Computed values

- hexagonal LaPd2Ga3 in P6/mmm, hexagonal: r²SCAN+rVV10 ΔH_f -0.8 eV/atom
- LiZnGe in P-6m2: r²SCAN ρ_calc 4.99 g/cm3, energy relative to competing phases -7 meV per atom, atomization energy per atom 2.58 eV/atom, density of states at the Fermi level 0.15 per eV per atom
- rhombohedral SrLuS2 in R-3m, rhombohedral: r²SCAN ΔH_f -2.2 eV/atom
- orthorhombic GaOF in Pna2_1, orthorhombic: r²SCAN+D4 cell volume per atom 10 Å3/atom
- α-zirconium nitride bromide: rev-vdW-DF2 ρ_calc 4.74 g/cm3, energy relative to competing phases 44 meV per atom
- orthorhombic lithium orthogermanate in Cmcm, orthorhombic: r²SCAN electron effective mass m* 0.59 m_e
- BaLaIn2 in Cmmm: GGA-PBE ρ_calc 6.08 g/cm3, energy relative to competing phases 12 meV per atom, atomization energy per atom 3.16 eV/atom, density of states at the Fermi level 0.68 per eV per atom
- rock-salt lanthanum phosphide, temperature: 300: a constant relaxation time in r²SCAN with spin-orbit coupling undoped Seebeck coefficient at 300 K -110 μV/K
- monoclinic OsAsP in P2/m, monoclinic: r²SCAN net magnetic moment μ 0.0 μB/atom
- tetragonal Na2LiPS4 in I-42m, tetragonal: r²SCAN, of the electrons alone, at long wavelengths birefringence 0.046, index of refraction 2.055
- cubic CaCu4In in F-43m, cubic: phonons alone in r²SCAN, at 300 K electronic mean free path ℓ at T = 300 K calculated with r²SCAN 9.1 nm
- MgSc2O4 in R3m: r²SCAN net magnetic moment μ 0.0 μB/atom